First-principles data

Q: What does DFT-PBEsol give for Sb substituting for As in Sc2PAs (space group P4/mmm) (1 in 8)?
A: The substitution energy is 1.38 eV.